DFT-r2SCAN run on intermetallic VCr3Rh20 (space group Fmm2, no. 42) finished: mean atomic volume = 13.4 Å³ per atom